WMo4Si3 [I4/mcm], sheared by +2.25% between the [100] and [001] axes by GGA-PBEsol -> calculated bandgap 0.0 eV
Sr2ReRhO6 [R-3] by r²SCAN -> average DOS within approximately ±0.2 eV of the Fermi level 0.224 states/eV per atom, spin polarization around the Fermi energy 85.98 %, largest atomic spin magnetic moment 1.375 μB